LDA gives wurtzite MgTe ([1-100], [11-20] shear strain component = +5.4%) a mean electron effective mass of 0.15 electron masses.